[HSE06 on r2SCAN geometries] monoclinic β-Ga2O3 (C2/m) with 8.33% of the Ga atoms replaced by Ge (3.2×10²¹ cm⁻³), neutral dopant in a periodic supercell, site coordinated by 4 O, undoped r2SCAN lattice parameters, C_s site symmetry, without SOC (remark: not checked against measurements; another form is close in energy, and other methods may prefer it): ratio of free-electron concentration to dopant concentration = 1
[DFT-r2SCAN] amorphous In-Ga-Zn oxide (In:Ga:Zn = 1:1:2), Ga atom (bonded to 4 O; 3.87 Å from the defect) at an O vacancy (charge +2; the missing O was bonded to 1 In, 1 Ga and 2 Zn; nearest metals Zn at 2.4 Å, In at 2.5 Å, Zn at 2.7 Å, Zn at 2.9 Å and Ga at 3.0 Å) (remark: such values missed their lab check; a learned potential made the glass; includes a lasting rearrangement of the glass; the sign means little, as η is near 1): ⁷¹Ga QCC (C_Q) = 14.8 MHz, quadrupolar asymmetry parameter η_Q = 0.95
[LAK on r2SCAN geometries] non-crystalline InGaZnO4, O atom (bonded to 2 In and 2 Zn; 3.13 Å from the defect) at an O vacancy holding one H (charge -1; as H on metal; the missing O was bonded to 3 In and 1 Zn; nearest metals Zn at 1.7 Å, In at 2.0 Å, In at 2.3 Å, In at 2.3 Å and Zn at 3.0 Å) (remark: such values missed their lab check; a learned potential made the glass; it may ionize in a larger cell; metals trap two of the electrons, and in HSE06 such forms are almost never as stable as charge +1): ¹⁷O C_Q = -2.79 MHz
[BEEF-vdW on rescaled rev-vdW-DF2 geometries] S_Si in NiSi2(111) (Si termination, depth 3.0 Å) (remark: the same calculation in rev-vdW-DF2 missed its lab check on pure metals): E_sub (S from H2S(g) − H2(g), Si to Si(s)) = 1.36 eV, solute segregation energy (zero at the corresponding site 4.6 Å deep, negative where this site is more stable) = 0.05 eV
[a collision-limit estimate on CCSD(T)//PBE0-D3(BJ)] gas-phase reaction Ag(OtBu) → Ag + OtBu (remark: not checked against measurements): log10 of an upper bound on the high-pressure rate constant in s⁻¹ at 200 °C = -5.7, log10 of an upper bound on the high-pressure rate constant in s⁻¹ at 300 °C = -1.8, log10 of an upper bound on the high-pressure rate constant in s⁻¹ at 400 °C = 0.9
[r2SCAN+rVV10] gaseous trimethyl(methylcyclopentadienyl)platinum (Pt(MeCp)Me3), C atom (bonded to 3 H and Pt; one of 3 alike), isolated, in vacuum: interatomic distance between bonded C and H atoms = 1.09 Å, interatomic distance between bonded C and Pt atoms = 2.06 Å
[DFT-HSE06] sinoite (disilicon dinitride oxide), complex of an O-site vacancy and a N-on-O antisite, charge 0, spin 1/2, about Cs symmetry, nucleus: Si with 3 N at 1.75 to 1.77 Å, 3.02 Å from the atom with the most spin, mean of 2 alike (remark: the isotropic part lacks core polarization): eigenvalue of A(²⁹Si) closest to zero = 1.42 MHz, median-magnitude eigenvalue of A(²⁹Si) = 2.76 MHz, largest-magnitude principal component of A(²⁹Si) = 3.09 MHz
[RPBE//r2SCAN+rVV10] bare TiN(100), H2O adsorbed on a full inhibitor layer of aniline (bound by aniline → C6H6N* + ½ H2; 4.5 per nm²), 1.78 nm² cell (remark: r2SCAN+rVV10 missed its lab check on layers' densities and losses): adsorption energy of the intact molecule, negative when bound = -0.29 eV